Computed values

FeS [P6₃/mmc]; DFT-PBE; calculated density 5.965 g/cm3; ⟨d_NN⟩ 2.306 Å; lattice parameter a 3.331 Å; unit-cell edge length c 5.095 Å; ⟨d_NN⟩ (Fe site, 8-fold coordination) 2.367 Å [experiment: FeS (phase not stated): density = 4.84 g/cm³ (293 K)]